Calculated properties

When vacancy-compensated Gd-doped HfO2 in the antipolar Pbca structure, 6.25% Gd on cation sites, 1.56% V_O on O sites (stress-free, one quasi-random Hf30Gd2O63 cell) is calculated with DFT (PBEsol) (remark: not checked against measurements), the pseudocubic lattice parameter, shortest axis is 5.027 Å, the intermediate-length cell edge in the pseudocubic setting is 5.072 Å and the longest pseudocubic lattice parameter is 5.236 Å.